DFT results

Formula  Space group  System  Functional  Remark  Result
ferroelectric o-phase (Pca21) HfO2 (001) layer between two grounded Ti-terminated TiN (111) contacts  -  8 cation planes thick, rock-salt TiN strained to fit the film, abrupt single-domain model, polarization counted from cubic fluorite, with 1/2 F added for each outermost cation at its top interface, polarized away from the top interface  r²SCAN+rVV10  not checked against measurements  zero-field OOP polarization of the mid-film geometry (ref. cubic fluorite) 54.4 μC/cm2; electric flux density D at mid-thickness of the film 54.3 μC/cm2; through-thickness strain in the middle of the film relative to bulk strained to the same in-plane lattice -0.1 %; average out-of-plane polar off-centering of cations relative to anions in the bulk 0.29 Å
bare Ir(111)  -  surface Ir atom (bonded to 9 Ir, and to W of the adsorbate; 0.3 Å above the adsorbate-free surface's top heavy atom) beside the adsorbed product of the step WF6 → WF5* + F*, coverage 0.98 per nm²  RPBE ΔSCF on r²SCAN+rVV10 geometries  its lab check passed, but had no case like this; the product may have lower forms  E_B(Ir 4f7/2) (E_F = 0, calibrated to one experimental line) 60.63 eV; ΔBE(Ir 4f7/2) vs. the substrate peak -0.17 eV
zinc blende GaN with Mg on 16.7% of the cation sites and Ta on 8.33% of the cation sites  -  stress-free, one quasi-random Ga36Mg8Ta4N48 cell  HSE06 on r²SCAN+rVV10 geometries  not checked against measurements  VBO vs. wurtzite phase, anion-site alignment 0.46 eV; ΔCBM vs. wurtzite, anion alignment -0.51 eV
hafnon (HfSiO4)  -  nearest-neighbor B_Si–N_O pair, charge -1, spin 1/2, about Cs symmetry, nucleus: O with 1 Si at 1.62 Å and 2 Hf at 2.11 to 2.25 Å, 2.88 Å from the atom with the most spin, mean of 2 alike  PBEsol on HSE06 geometries  the sign means little, as η is near 1  quadrupolar coupling constant χ of oxygen-17 2.28 MHz
InGaZnO4 (amorphous, surface OH: 6.9 nm⁻²)  -  band of the symmetric Zn-O stretch of OH bonded to two Zn (one mode per cell) at the reacting site after the step O-H* + O-AlCl2* → (O)2AlCl* + HCl (earlier: AlCl3 monomer binds at O-H and loses Cl as HCl), cell covering 1.2 square nanometres  r²SCAN+rVV10  such values missed their lab check in r2SCAN+rVV10; one small patch, and a learned potential made the glass; other bonds also changed, which the equation doesn't show; the product may have lower forms; less sure, as it couples to atoms that were held  harmonic frequency 427 cm⁻¹; harmonic wavenumber ν̃ of the deuterated analogue (D instead of H) 417 cm⁻¹
TaN  P-62m  ε-phase structure, in shear on (01-10) along [0001], other stresses relaxed  RPBE  -  τ_true(γ = 1.4%) 2.51 GPa; τ_true(γ = 3.5%) 6.23 GPa; τ_true(γ = 7%) 12.1 GPa; τ_true(γ = 10.5%) 17.4 GPa; τ_true(γ = 14%) 21.8 GPa; τ_true(γ = 17.5%) 25.1 GPa
SiO2 (amorphous, dried, strained and exposed Si, free OH: 1.4/nm²)  -  O atom (bonded to C; one of 2 alike) of intact adsorbed CoCp(CO)2, at a coverage of 0.69/nm²  r²SCAN on r²SCAN+rVV10 geometries  one small patch, and a learned potential made the glass; the surface is metastable, as it has a lower form; at best metastable, as a reacted form is lower  Bader charge on O in the ground state -1.13 e; final-state Bader charge of O, including the core-hole charge -0.67 e; Bader electrons gained by the adsorbate upon core-hole creation (overestimates the charge transfer) 0.17
hydroxylated wurtzite ZnO(10-10), with 3.0 terminal OH, 3.0 bridging OH and 3.0 H2O per nm²  -  reaction O-H* + SiH(NMe2)3 → O-SiH(NMe2)2* + HNMe2 (first ligand exchange), 1.34 nm² cell  HSE06-D3(BJ)//r²SCAN+rVV10  r2SCAN+rVV10 missed its lab check on barriers; a higher saddle may lie on the way; a lower path may exist; the path ends above the lowest product, and the step's own rise may be far lower  E_a,overall incl. desorption (largest energy increase from any state to a later one) 0.59 eV
adsorbate-free TiN(100)  -  reaction Ti(OiPr)4 → Ti(OiPr)3* + OiPr* (dissociative adsorption), cell cross-section 1.16 nm² parallel to the surface  RPBE//r²SCAN+rVV10  r2SCAN+rVV10 missed its lab check on barriers; a structure isn't fully relaxed; crowded by its periodic images  surface reaction barrier from the adsorbed reactant, E_act 1.56 eV; ΔE‡ measured from the infinitely separated reactants 1.59 eV; activation energy of the reverse reaction 0.42 eV; overall barrier height, largest energy difference between any state and a later, higher one 1.59 eV
substitutional Cl on the O site in amorphous In-Zn-O (In:Zn = 1:2)  -  site: O, original coordination: 2 Zn (1.95, 2.03 Å) + 2 In (2.12, 2.51 Å), Fermi level: CBM, reference states: ½Cl2 and ½O2  r2SCAN  a learned potential made the glass; not checked against measurements; one site in one model  E_f (q = +1) 0.33 eV
substitutional Mg_Hf in a Mo(110)/m-HfO2(010)/Mo(110) stack with 5.6 excess O atoms per nm²  -  within the monoclinic HfO2 layer, d = 10.6 Å from the electrode's outermost plane, interface 2, 7 O neighbours, 9.4×10¹³ cm^-2  LAK  one site in one model; includes a wider rearrangement of the stack; a lone defect's would differ; not checked against measurements  E^f at the electrode E_F against elemental hcp Mg and hcp Hf 2.23 eV
In-Ga-O in the amorphous phase (In:Ga at. ratio 1:2)  -  O atom (bonded to 1 In and 2 Ga; 3.35 Å from the defect) at interstitial H (charge +1; as a hydroxyl; nearest metals Ga at 2.4 Å, In at 2.8 Å, Ga at 2.8 Å, In at 3.0 Å and Ga at 3.1 Å)  HSE06 on r²SCAN geometries  such values missed their lab check; a learned potential made the glass  ¹⁷O quadrupole coupling C_Q (eQV_zz/h) 5.40 MHz
interstitial B at the coincidence interface of Si-terminated NiSi2(111) with O-terminated α-quartz SiO2(0001)  -  one solute atom per 0.88 nm², matched at 7:4 surface cells, rotated by 19.1°, SiO2 strained by 2.4% and 2.4%  RPBE  the same calculation in r2SCAN missed its lab check; an idealized interface, with no sites tried inside the SiO2; the partner has distorted; may depend strongly on the coverage; the conductor would break within itself first; the bare oxygen-rich face may have a lower form  ΔW_sep per solute atom (Rice-Wang), solute on the NiSi2 fracture surface, negative for embrittlement -0.59 eV
bismuth adatom on gold (111)  -  -  transition-state theory on PBEsol with r²SCAN+rVV10's prefactor  the same calculation in r2SCAN+rVV10 missed its lab check on barriers  hopping rate per path in the easiest direction at 25 °C 3.2e+09 s⁻¹; hopping rate per path in the easiest direction at 100 °C 1.1e+10 s⁻¹; hopping rate per path in the easiest direction at 250 °C 4.8e+10 s⁻¹
near-interfacial V_O defect with one H atom added, a-SiO2 on a-InGaZnO4  -  within non-crystalline SiO2, 1.5 Å from interface no. 2  HSE06  one site in one model; includes a wider rearrangement of the stack; an unsure charge correction; the passivant doesn't stay bonded at the defect; binding against interstitial H probably comes from the glass's unlike sites, not an attraction; not checked against measurements  H dissociation energy to interstitial H 4.1 Å into a-SiO2, E_F at mid-gap of a-InGaZnO4 0.98 eV
BAs  F-43m  cleavage on the (111) plane, cut between atomic planes 2.07 Å apart, with B outermost on one side and As on the other  HSE06 on r²SCAN geometries  not checked against measurements; may depend on the slab's thickness  relaxed cleavage energy (sum over both faces, 1×1 cell) 4.39 J/m^2
hexagonal La2O3  -  point defect Ni_La, charge +1, spin 2, about Cs symmetry, nucleus: O with 5 La at 2.67 to 2.81 Å and 4 O at 2.96 to 3.03 Å, 3.34 Å from the atom with the most spin  HSE06  a lower, rearranged state exists  ¹⁷O HFC principal value A_ii (lowest in magnitude) 21.4 MHz; intermediate-magnitude principal value of the ¹⁷O hyperfine tensor 21.6 MHz; ¹⁷O HFC principal value A_ii (greatest in magnitude) -73.4 MHz; core contribution to the ¹⁷O Fermi contact term 27.1 MHz
LaCl3(10-10)  -  reaction La* + 3 Cl* + Htfac(g) → La vacancy + LaCl2(tfac)(g) + HCl(g) (tfac = trifluoroacetylacetonate) at a top La atom (originally bonded to 8 Cl), simulation cell with a 1.96 nm² cross-section parallel to the surface  rev-vdW-DF2//r²SCAN+rVV10  r2SCAN+rVV10 missed its lab check on which materials etch  overall ΔE per removed atom 3.97 eV
Si(111), with one H on each top Si atom  -  etch step (*Si)2SiI2 + HI(g) → (*Si)SiI3 + *SiH (HI breaking the Si-Si back bond; once the site has reacted with 1 HI), 1.15 nm² cell  r²SCAN+rVV10  this method missed its lab check on barriers; a higher saddle may lie on the way; other bonds change too  E(TS) − E(adsorbed reactants) 1.81 eV; transition-state energy minus the sum of the isolated reactant energies 1.57 eV; reverse barrier from an intermediate 1.18 eV; ΔE‡_overall (maximum of E_j − E_i with state j after state i) 1.81 eV
zircon (ZrSiO4)  -  nearest-neighbor F_O–H_i pair, charge -1, spin 1/2, about C1 symmetry, nucleus: O with 1 Si at 1.61 Å and 2 Zr at 2.20 to 2.23 Å, 2.23 Å from the atom with the most spin  r²SCAN on HSE06 geometries  -  atomic spin population (Voronoi partitioning) 0.030 electrons
zinc-blende InP  -  point defect Sr_In, -1 charge state, 1 × 10²⁰ defects per cm³, excluding phonon scattering by free carriers  PBEsol (partly with r²SCAN force constants) + T-matrix and Boltzmann transport  the same calculation in r2SCAN missed its lab check on dopants that give free carriers  κ_lat at room temperature with the defects modeled as pure mass disorder 43.7 W/m·K
aqueous deprotonation with ligand loss [La(HO2)2(H2O)5]⁺ → [La(HO2)2(OH)(H2O)3] + H2O + H⁺  -  ligand, in any protonation state: peroxide  r²SCAN-D4/SMD//B3LYP-D4 with no outer waters and a literature proton hydration energy  the same calculation in ωB97M-V/SMD missed its lab check; the method's mean absolute error on like measurements is 4.0 log units  acid ionization constant (pK_a) at 25 °C 13.8
HfO2  Pca2_1  nearest-neighbor Al_Hf–Ta_Hf pair, lowest-energy structure taken separately for each charge  DD-r²SCAN  not checked against measurements  relaxation volume for q = -1, E_F at the VBM -3.4 Å³; relaxation volume at charge -1, Fermi level at the bottom of the conduction band -5.2 Å³
the gas-phase reaction Ru(cyclo[CHCHCHCHN])(EtCp) + Si(CH3)(OSiH3)3 → Ru(cyclo[CHCHCHCHN])(CH3) + Si(OSiH3)3(cyclo[C(CH2CH3)CHCHCHCH])  -  second reactant: a molecular model of a methyl; surface modeled: a low-k organosilicate  transition-state theory with Eckart tunneling on ωB97M-V//ωB97X-D3(BJ)  not checked against measurements  decadic logarithm of the fraction of reactive collisions in the infinite-pressure limit at 100 °C -51.2; decadic logarithm of the fraction of reactive collisions in the infinite-pressure limit at 200 °C -42.1; decadic logarithm of the fraction of reactive collisions in the infinite-pressure limit at 300 °C -36.1; decadic logarithm of the fraction of reactive collisions in the infinite-pressure limit at 400 °C -31.9